Calculated properties

zircon-type O4VY, Mo on the vanadium site (Mo_V), growth conditions most conducive to defect formation / r²SCAN with HSE06 band edges (remark: further charges may be stable) / formation energy with Fermi level in mid gap -0.90 eV